DFT results

rev-vdW-DF2 gives NH2NH adsorbed on Mo(110) precovered with 7.1 NH per nm² (1.12 nm² cell) (remark: the layer rearranges into a lower form than its reference; the layer has a lower arrangement that the search missed; the search may have missed a lower arrangement of the layer) a net Bader charge on the adsorbate of -0.53 e, a work function change on adsorption of -0.53 eV and a highest harmonic wavenumber of the adsorbate of 3305 cm-1.

r2SCAN+rVV10 gives PH₃ adsorbate on a bare m-HfO₂(1̄11) slab (coverage 0.76 per nm², intact) a net Bader charge on the adsorbate of 0.08 e and a vacuum level shift on adsorption of -0.50 eV.

rev-vdW-DF2 predicts that RuOF adsorbed on Ru(0001) precovered with 5.9 N per nm² (1.02 nm² cell) has a net Bader charge on the adsorbate of -0.36 e, a work function change on adsorption of 0.21 eV and a highest harmonic wavenumber of the adsorbate of 706 cm-1.

rev-vdW-DF2 predicts that the surface ring cyclo[CH(SiCl₂)CHCHCHCH] on Si-terminated IrSi(011) (in the setting with b < a < c) has a net Bader charge on the adsorbate of -0.89 e, a work function change on adsorption (one adsorbate per 1.57 nm²) of -0.19 eV and a highest harmonic wavenumber of the adsorbate of 3094 cm-1.